Calculated properties

Task: estimate the isotropic Eliashberg theory in r2SCAN result for Cu2Sc (Imma).
Answer: Tc (iso. Eliashberg, r2SCAN, incl. any SOC correction) 1.3 K

Q: What does isotropic Eliashberg theory in r2SCAN give for Cu4CaP2 (P2_1/c) (spin-orbit: if heavy)?
A: The Tc (iso. Eliashberg, r2SCAN, incl. any SOC correction) is 0.0 K.

Task: estimate the isotropic Eliashberg theory in r2SCAN result for eta-Ni2Nb3Si.
Answer: Tc (iso. Eliashberg, r2SCAN, incl. any SOC correction) 3.7 K

Q: What does isotropic Eliashberg theory in r2SCAN give for Rh3Cu (R-3m) (spin-orbit: if heavy)?
A: The Tc (iso. Eliashberg, r2SCAN, incl. any SOC correction) is 0.5 K.

Task: estimate the isotropic Eliashberg theory in r2SCAN result for RhMg3La (P2_1/m).
Answer: Tc (iso. Eliashberg, r2SCAN, incl. any SOC correction) 0.1 K

Q: What does isotropic Eliashberg theory in r2SCAN give for A15 Mo3Ge?
A: The Tc (iso. Eliashberg, r2SCAN, incl. any SOC correction) is 1.2 K.

Q: What does isotropic Eliashberg theory in r2SCAN give for LaPd2Ga3 (P6/mmm)?
A: The Tc (iso. Eliashberg, r2SCAN, incl. any SOC correction) is 1.2 K.

Q: What does isotropic Eliashberg theory in r2SCAN give for Ni2Mg3Sc2 (Cmmm)?
A: The Tc (iso. Eliashberg, r2SCAN, incl. any SOC correction) is 0.0 K.

Task: estimate the isotropic Eliashberg theory in r2SCAN result for Sc3PS2 (Immm).
Answer: Tc (iso. Eliashberg, r2SCAN, incl. any SOC correction) 0.2 K

Task: estimate the isotropic Eliashberg theory in r2SCAN result for RhMg11La (C2/m).
Answer: Tc (iso. Eliashberg, r2SCAN, incl. any SOC correction) 0.0 K

Q: What does isotropic Eliashberg theory in r2SCAN give for D023 ZrAl3 (I4/mmm)?
A: The Tc (iso. Eliashberg, r2SCAN, incl. any SOC correction) is 0.0 K.

Task: estimate the isotropic Eliashberg theory in r2SCAN result for AlZn (R-3m).
Answer: Tc (iso. Eliashberg, r2SCAN, incl. any SOC correction) 0.5 K